Computed values

formula; symmetry; case; functional; remark; ²⁹Si isotropic hyperfine coupling constant [MHz]; axial spin-dipolar term b of the ²⁹Si A-tensor (A∥ = a_iso + 2b) [MHz]
Si; -; Te–Te complex (Te_Si–Te_Si), charge +1, spin 1/2, about C3v symmetry, nucleus: Si with 4 Si at 2.34 to 2.36 Å, 5.75 Å from the atom with the most spin, mean of 3 alike; r2SCAN on HSE06 geometries; "probably depends on the cell's size; the isotropic part lacks core polarization"; -17.1; -0.38
4H-SiC; P63mc; F on C's site next to vanadium (V, which isn't a vacancy) on Si's site, 4H polytype, charge -1, spin 3/2, on the hexagonal site of Si and the quasi-cubic site of C, about Cs symmetry, nucleus: Si with 4 C at 1.84 to 1.91 Å, 3.08 Å from the atom with the most spin, mean of 2 alike; PBEsol on HSE06 geometries; the isotropic part lacks core polarization; -15.8; -0.36